Calculated properties

MgMn₂Se₂Te (Imm2); DFT-PBEsol (remark: not the ground state); total magnetic moment per atom: 1.67 μ_B/atom